We ran strained cells' levels (r2SCAN, without spin-orbit coupling) on InSiSe₃ [P-31m, no. 162] and found that its deformation potential constant E1 for electrons is 3.9 eV.
When Rb3SeS2 [P-62m] is calculated with strained cells' levels (r2SCAN, without spin-orbit coupling), the deformation potential constant E1 for electrons is 1.2 eV.